Calculated properties

At the transition-state theory on HSE06-D3(BJ)//r²SCAN+rVV10 level, triisobutylaluminium adsorbed on amorphous SiO2 with 4.1 OH per nm² (1.45 nm² cell) (remark: not checked against measurements; one patch of a glass that a learned potential made; the slab has a lower form) shows a Arrhenius activation energy of molecular desorption (250 °C) of 1.46 eV, a log10 of the rate constant of molecular desorption in s⁻¹ (150 °C) of 2.0, a log10 of the rate constant of molecular desorption in s⁻¹ (250 °C) of 5.4, a log10 of the rate constant of molecular desorption in s⁻¹ (350 °C) of 7.6 and a log10 of the rate constant of molecular desorption in s⁻¹ (450 °C) of 9.2.
At the transition-state theory on r²SCAN+rVV10 level, dichlorobis(cyclopentadienyl)hafnium adsorbed on a full inhibitor layer of acetylacetone (enol) (bound by Hacac + NH2* → C5H7O2* + NH3; 3.4 per nm²) on amorphous Si₃N₄ with surface densities of 4.3 NH₂ and 4.3 NH per nm² (slab cell with a surface area of 1.16 nm²) (remark: not checked against measurements; one patch of a glass that a learned potential made; the slab has a lower form; with estimated vibrations) shows a Arrhenius activation energy of molecular desorption (250 °C) of 0.62 eV, a log10 of the prefactor of molecular desorption in s⁻¹ (250 °C) of 17.6, a log10 of the rate constant of molecular desorption in s⁻¹ (150 °C) of 10.2, a log10 of the rate constant of molecular desorption in s⁻¹ (250 °C) of 11.7 and a log10 of the rate constant of molecular desorption in s⁻¹ (350 °C) of 12.6.
According to transition-state theory on r²SCAN+rVV10, 1,2-ethanedithiol adsorbed on amorphous Al₂O₃ film surface with an areal OH density of 7.2/nm² (slab cell with a surface area of 1.11 nm²) (remark: not checked against measurements; one patch of a glass that a learned potential made; the slab has a lower form) has a Arrhenius activation energy of molecular desorption (250 °C) of 0.95 eV, a log10 of the prefactor of molecular desorption in s⁻¹ (250 °C) of 18.1, a log10 of the rate constant of molecular desorption in s⁻¹ (150 °C) of 6.7, a log10 of the rate constant of molecular desorption in s⁻¹ (250 °C) of 8.9, a log10 of the rate constant of molecular desorption in s⁻¹ (350 °C) of 10.3 and a log10 of the rate constant of molecular desorption in s⁻¹ (450 °C) of 11.4.
At the transition-state theory on r²SCAN+rVV10 level, tetrakis(dimethylamido)hafnium adsorbed on a full inhibitor layer of 2,2,6,6-tetramethyl-3,5-heptanedione (enol) (bound by Hthd → C11H19O2* + ½ H2; 1.9 per nm²), less one molecule per cell, on bare Ru(0001) (1.57 nm² cell) (remark: not checked against measurements; with estimated vibrations) shows a Arrhenius activation energy of molecular desorption (250 °C) of 1.27 eV, a log10 of the prefactor of molecular desorption in s⁻¹ (250 °C) of 23.6, a log10 of the rate constant of molecular desorption in s⁻¹ (150 °C) of 8.4 and a log10 of the rate constant of molecular desorption in s⁻¹ (250 °C) of 11.4.
According to transition-state theory on optB88-vdW//r²SCAN+rVV10, HfCl4 adsorbed on a full inhibitor layer of 1,3-diisopropylimidazol-2-ylidene (bound by IiPr → C9H15N2* + ½ H2; 1.3 per nm²) on bare W(110) (1.48 nm² cell) (remark: not checked against measurements; with estimated vibrations) has a Arrhenius activation energy of molecular desorption (250 °C) of 2.09 eV, a log10 of the rate constant of molecular desorption in s⁻¹ (150 °C) of -6.6, a log10 of the rate constant of molecular desorption in s⁻¹ (250 °C) of -1.8 and a log10 of the rate constant of molecular desorption in s⁻¹ (350 °C) of 1.4.
According to transition-state theory on ωB97M-V//r²SCAN+rVV10, trichloro(cyclopentadienyl)hafnium adsorbed on amorphous HfO2 with 6.7 OH per nm² (1.19 nm² cell) (remark: not checked against measurements; one patch of a glass that a learned potential made) has a Arrhenius activation energy of molecular desorption (250 °C) of 2.44 eV, a log10 of the rate constant of molecular desorption in s⁻¹ (150 °C) of -9.8, a log10 of the rate constant of molecular desorption in s⁻¹ (250 °C) of -4.3, a log10 of the rate constant of molecular desorption in s⁻¹ (350 °C) of -0.5 and a log10 of the rate constant of molecular desorption in s⁻¹ (450 °C) of 2.2.
At the transition-state theory on rev-vdW-DF2//r²SCAN+rVV10 level, TiCl4 adsorbed on a full inhibitor layer of aniline (bound by aniline → C6H6N* + ½ H2; 4.5 per nm²), less one molecule per cell, on bare TiN(100) (1.78 nm² cell) (remark: not checked against measurements; with estimated vibrations) shows a Arrhenius activation energy of molecular desorption (250 °C) of 2.31 eV, a log10 of the rate constant of molecular desorption in s⁻¹ (150 °C) of -9.3, a log10 of the rate constant of molecular desorption in s⁻¹ (250 °C) of -4.1 and a log10 of the rate constant of molecular desorption in s⁻¹ (350 °C) of -0.5.